{"compound": "gaseous SrMe", "system": "name: methylstrontium", "method": "ωB97M-V//ωB97X-D3(BJ)", "remark": "not checked against measurements", "first vertical ionization energy [eV]": 5.07, "ionization energy (adiabatic) [eV]": 5.06, "EA_vert [eV]": 0.84, "electron affinity E(optimized neutral) − E(optimized anion) [eV]": 0.89, "vertical photodetachment energy of the anion [eV]": 0.88}
{"compound": "SiF2N(CH3)2* → SiFN(CH3)2* + F* on the Si-terminated tetragonal WSi2(112) surface", "method": "RPBE//rev-vdW-DF2", "remark": "not checked against measurements", "ΔrE for separately adsorbed species [eV]": 0.17}
{"compound": "α-quartz silicon(IV) oxide", "space_group": "P3221, trigonal", "system": "nearest-neighbor N_O–H_i pair, charge +1, spin 1/2, about C1 symmetry, nucleus: N with 1 H at 1.03 Å and 2 Si at 1.80 to 1.81 Å, part of the defect and with the most spin", "method": "PBEsol on HSE06 geometries", "¹⁴N isotropic hyperfine coupling constant [MHz]": 18.9, "dipolar hyperfine coupling T of ¹⁴N (A∥ = A_iso + 2T) [MHz]": 34.0, "¹⁴N quadrupole coupling constant e²qQ/h [MHz]": 2.71, "Voronoi atomic spin population ρ [electrons]": 0.663}
{"compound": "In on Mo's site in free-standing monolayer 2H-MoTe2", "method": "rev-vdW-DF2", "remark": "a lower bound, as the guest's own compounds aren't counted; not checked against measurements", "formation energy of the neutral defect (Mo-rich, In from solid In) [eV]": 3.19, "formation energy of the neutral defect (Te-rich, In from solid In) [eV]": 2.66}
{"compound": "gas-phase reaction Rh(allyl)(cod) → Rh(allyl) + cod", "system": "cod: 1,5-cyclooctadiene", "method": "ωB97M-V//PBE0-D3(BJ)", "remark": "not checked against measurements", "bond dissociation enthalpy at 298 K [kJ/mol]": 275.9, "free energy change ΔG for the reaction at 298 K, 1 bar [kJ/mol]": 217, "free energy change ΔG for the reaction at 500 K, 1 bar [kJ/mol]": 176, "free energy change ΔG for the reaction at 700 K, 1 bar [kJ/mol]": 137}
{"compound": "beta-trisilicon tetranitride", "system": "Au_i migration, path: the lowest for long-range travel along one line, charge +1", "method": "r2SCAN", "remark": "not checked against measurements", "Em(ΔV/V0 = -1.5%, hydrostatic strain) [eV]": 0.219, "Em(ΔV/V0 = +1.5%, hydrostatic strain) [eV]": 0.215, "migration energy at -2% biaxial strain in the (001) plane [eV]": 0.253, "migration energy at +2% biaxial strain in the (001) plane [eV]": 0.184, "Em under [100] uniaxial stress at -1% strain [eV]": 0.217, "Em under [100] uniaxial stress at +1% strain [eV]": 0.208}
{"compound": "alpha-Al2O3", "space_group": "R-3c", "system": "interstitial Fe, charge -1, spin 1/2, about C1 symmetry, nucleus: Al with 6 O at 1.84 to 1.98 Å and 1 Fe at 2.26 Å, 2.26 Å from the atom with the most spin", "method": "HSE06", "remark": "this charge is never the stable one; the isotropic part lacks core polarization", "²⁷Al principal hyperfine constant Aii (smallest in magnitude) [MHz]": -17.3, "intermediate-magnitude principal component of A(²⁷Al) [MHz]": -22.3, "largest-magnitude principal value of the ²⁷Al hyperfine tensor [MHz]": -23.4}
{"compound": "amorphous LaAlO3 network", "system": "reaction La-O + NH3 → La-NH2 + H-O of one molecule with one La-O bond, at one 2.37 Å bond picked for a low product, with the attacked La bonded to 6 O, and the leaving O to 4 La at angles of 96°, 115° and 138° to the bond", "method": "rev-vdW-DF2 on r2SCAN+rVV10 geometries", "remark": "the same calculation in r2SCAN+rVV10 missed its lab check on reaction energies; a learned potential made the glass; other bonds change too; the search is unsure in glasses with a metal; the attacked bond doesn't fully break", "reaction energy ΔE referenced to the isolated molecule and the bare glass, negative if favorable [eV]": -0.53}
{"compound": "clean NiSi(010) surface (indexed in Pnma with b as the shortest axis)", "system": "C atom (bonded to N and 2 C) of intact adsorbed aniline, adsorption density 0.89 nm⁻²", "method": "r2SCAN+rVV10", "remark": "the thin slab distorts; the surface is metastable, as it has a lower form", "length of the C–N bond [angstrom]": 1.33, "minimum C–C bond length [angstrom]": 1.44, "maximum bond distance r_max(C–C) [angstrom]": 1.46, "height z (z = 0 at the top heavy atom of the adsorbate-free surface) [angstrom]": 2.1}
{"compound": "w-aluminium nitride", "system": "point defect O_i, neutral defects, 1 × 10²⁰ cm⁻³, directionally averaged", "method": "HSE06 (partly with r2SCAN force constants) + T-matrix and Boltzmann transport", "remark": "the same calculation in r2SCAN missed its lab check", "lattice thermal conductivity at 300 K with a boundary scattering length of 20 nm [W/(m·K)]": 30.4, "lattice thermal conductivity at 300 K with a boundary scattering length of 100 nm [W/(m·K)]": 66.3, "lattice thermal conductivity at 300 K with a boundary scattering length of 1000 nm [W/(m·K)]": 117}
{"compound": "clean MgO(100) slab", "system": "O atom (bonded to C, and to Mg of the surface; accepting an H bond from O) of intact adsorbed acetylacetone (enol), adsorption density 0.71 nm⁻²", "method": "r2SCAN+rVV10", "remark": "at best metastable, as a reacted form is lower", "length of the O–C bond [angstrom]": 1.26, "length of the O-Mg bond to the substrate [angstrom]": 2.24, "H···A contact length of the accepted hydrogen bond (D = O) [angstrom]": 1.51, "height z (z = 0 at the top heavy atom of the adsorbate-free surface) [angstrom]": 2.3}
{"compound": "polar orthorhombic (Pca21) Hf0.5Zr0.5O2 with Ca on 6.25% of the cation sites and compensating vacancies on 3.12% of the O sites", "system": "(111) film with εxx = εyy = -2% in the film plane, one quasirandom Hf15Zr15Ca2O62 supercell, monodomain, index 1 for the long axis, index 3 for the polarization direction relative to fluorite", "method": "r2SCAN", "remark": "not checked against measurements", "C44 [GPa]": 85, "C55 [GPa]": 73, "C66 [GPa]": 105}
{"compound": "V_O in low-density a-InGaZnO4 (5.53 g/cm³)", "system": "Δμ = 0 relative to ½O2, EF = CBM, sample 6 with 168 atoms", "method": "DD-PBE0", "remark": "a learned potential made the glass; not checked against measurements", "E_form (q = 0, most stable site) [eV]": 2.27}
{"compound": "gas-phase protolytic ligand exchange between AlF3 and HN(CH3)2 forming Al(N(CH3)2)F2 and HF", "method": "ωB97M-V//ωB97X-D3(BJ)", "enthalpy change of the reaction at 298 K [kJ/mol]": 77.5, "reaction Gibbs energy ΔrG at 100 °C and 1 bar [kJ/mol]": 84.0, "reaction Gibbs energy ΔrG at 200 °C and 1 bar [kJ/mol]": 85.8, "reaction Gibbs energy ΔrG at 300 °C and 1 bar [kJ/mol]": 87.4, "reaction Gibbs energy ΔrG at 400 °C and 1 bar [kJ/mol]": 88.9}
{"compound": "amorphous In-Ga-Zn oxide (In:Ga:Zn = 10:1:1)", "system": "metal with a share of the trapped electrons at an O vacancy (charge 0)", "method": "r2SCAN", "remark": "such values missed their lab check, which had only other elements; a learned potential made the glass; most sites may ionize in a larger cell; some sites include a lasting rearrangement of the glass", "mean absolute ¹¹⁵In NQCC (C_Q) for 27 sites occupied by In [MHz]": 180, "minimum magnitude of the ¹¹⁵In quadrupolar coupling constant C_Q over 27 In sites [MHz]": 64, "¹¹⁵In C_Q magnitude (max. of 27 In sites) [MHz]": 345, "SD (1σ) of abs(C_Q) for ¹¹⁵In over 27 In sites [MHz]": 65, "average magnitude of C_Q = e²qQ/h for ¹¹⁵In over the 3 sites with In–O coordination number 3 [MHz]": 242, "average magnitude of C_Q = e²qQ/h for ¹¹⁵In over the 15 sites with In–O coordination number 4 [MHz]": 180}
{"compound": "substitutional Al at the Ta site in an amorphous HfO2 stack between TaN(001) electrodes", "system": "outermost electrode layer at interface 1, site coordinated by 5 N + 1 O, 8.0×10¹³ cm⁻²", "method": "r2SCAN", "remark": "one site in one model; only its sign was checked against measurements", "electron barrier shift (positive for an increase in effective work function) [eV]": -0.04}